Calculated properties

compound & system & theory & result \\
\hline
α-cristobalite SiO2(101) surface with 4.9 single silanol groups per nm² & band of the antisymmetric Hf-O stretch of OH bonded to Hf (one mode per cell) at the reacting site before the step Hf-O-H* + Ti(OMe)4 → Hf-O-Ti(OMe)3* + MeOH (earlier: HfCl4 binds at O-H and loses Cl as HCl, then H2O replaces the grafted group's Cl with OH, releasing HCl (three times)), supercell cross-section 1.6 nm² & r²SCAN+rVV10 & mean length of the stretching bonds 2.026 Å; Cartesian force constant between the bond's two atoms (along the bond) 14.5 eV/Å² \\
(0001)-oriented β-Si3N4 with 6.0 NH2 and 6.0 NH surface species per nm² & band of the N-H stretch of hydrogen-bonded NH2 bonded to Hf and Si (the higher in wavenumber of 2 such; one mode per cell) at the reacting site before the step N-H* + N-Hf(NH2)3* → (N)2Hf(NH2)2* + NH3 (earlier: HfCl4 binds at N-H and loses Cl as HCl, then NH3 replaces the grafted group's Cl with NH2, releasing HCl (three times)), supercell cross-section 1.5 nm² & PBEsol & mean length of the stretching bonds 1.042 Å \\